First-principles data

Q: What does WC give for TiPtNi2Si4 (space group Pm) (-2% uniaxial strain along [001])?
A: The N(E) within ~0.2 eV of E_F is 0.567 states/eV per atom, the elastic strain energy is 1.889 meV per atom and the uniaxial stress (tension positive) is -2.245 GPa.

Q: What does r2SCAN give for monoclinic RuCo2Ni (space group #8) (at 4 gigapascals)?
A: The N(E) within ~0.2 eV of E_F is 1.028 states/eV per atom, the average Fermi velocity is 2.861 10⁵ m/s, the spin polarization near E_F is -33.80 % and the largest local spin magnetic moment μ_spin is 1.910 μ_B.

Q: What does HSE06 give for orthorhombic In4NP2As (space group #25)?
A: The N(E) within ~0.2 eV of E_F is 0.012 states/eV per atom.

Task: estimate the MS0 result for rhombohedral In2Al3N3P2 (space group #160) (in the Ga2Al3N3P2 lattice).
Answer: N(E) within ~0.2 eV of E_F 0.072 states/eV per atom

Task: estimate the r2SCAN result for δ′-dititanium nitride (space group #141) ((110) biaxial strain, ε_∥ = +2.25%, ε_⊥ = 0).
Answer: N(E) within ~0.2 eV of E_F 0.425 states/eV per atom, elastic strain energy 15.23 meV per atom and mean in-plane stress (negative in compression) 8.526 GPa

Q: What does r²SCAN+SOC give for monoclinic La2Ni4Sb2CN (space group #12) (ε = +1.5% along [010], all other strain components zero)?
A: The N(E) within ~0.2 eV of E_F is 0.685 states/eV per atom.

Task: estimate the v2-sregTM result for trigonal TiTaNbMo6 (space group #149) ((0001) biaxial strain, ε_∥ = +1.5%, ε_⊥ = 0).
Answer: N(E) within ~0.2 eV of E_F 0.756 states/eV per atom

Q: What does WC give for tetragonal Sr2TaO4 (space group #139)?
A: The N(E) within ~0.2 eV of E_F is 0.369 states/eV per atom.